DFT results

orthorhombic Ni2Mg in Pnma, #62 by DFT-HSE06 => frequency of the lowest Γ-point optical mode (negative values denote imaginary frequencies) 69.79 cm⁻¹
tetragonal RhFe2Cr in I4/mmm, #139 by MACE-MPA-0 (machine-learned potential) => frequency of the lowest Γ-point optical mode (negative values denote imaginary frequencies) 150.9 cm⁻¹
tetragonal Ga2TlAg3Se6 in I-4, #82 by PET-MAD-S 1.6 (machine-learned potential) => frequency of the lowest Γ-point optical mode (negative values denote imaginary frequencies) 25.95 cm⁻¹
Mo3Ru2Cu3 in R32 by DFT-PBEsol => frequency of the lowest Γ-point optical mode (negative values denote imaginary frequencies) 98.64 cm⁻¹
tetragonal Al2GaLuO6 in P4/mmm, #123 by DFT-PBEsol => frequency of the lowest Γ-point optical mode (negative values denote imaginary frequencies) -385.3 cm⁻¹
tetragonal Pt3OsY2Si4 in P-4m2, #115 by DFT-HSE06 => frequency of the lowest Γ-point optical mode (negative values denote imaginary frequencies) 70.31 cm⁻¹
Cu4Co3IrTe8 in R-3m by SevenNet-l3i5 (machine-learned potential) => frequency of the lowest Γ-point optical mode (negative values denote imaginary frequencies) -66.77 cm⁻¹
tetragonal CrLaSi in P4/nmm, #129 by MACE-MPA-0 (machine-learned potential) => frequency of the lowest Γ-point optical mode (negative values denote imaginary frequencies) 72.09 cm⁻¹
tetragonal In2AsBi in I-42d, #122 by SevenNet-0 (machine-learned potential) => frequency of the lowest Γ-point optical mode (negative values denote imaginary frequencies) 38.49 cm⁻¹
tetragonal OsLa5Se4 in I4/m, #87 by PET-OMat-S (machine-learned potential) => frequency of the lowest Γ-point optical mode (negative values denote imaginary frequencies) 69.85 cm⁻¹
monoclinic ordered In0.2Ga0.8As in Cm, #8 by MACE-MPA-0 (machine-learned potential) => frequency of the lowest Γ-point optical mode (negative values denote imaginary frequencies) 54.20 cm⁻¹
monoclinic C4H4I2HgN2 in C2/c, #15 by rVV10 => frequency of the lowest Γ-point optical mode (negative values denote imaginary frequencies) 19.52 cm⁻¹